DFT results

crystal	case	method	remark	calculated bandgap of the undoped material [eV]
bulk GaAs (F-43m) in which 3.12% of the arsenic sites are occupied by oxygen (impurity density 6.9×10²⁰ cm⁻³)	non-SOC calculation, ordered array of neutral impurities, host at its undoped r2SCAN lattice constants	HSE06 on r2SCAN geometries	not checked against measurements	1.304